Computed values

DFT (r2SCAN) gives the (0001) facet of Cr2Se3 (No. 163) an E_surf of 0.62 J/m^2.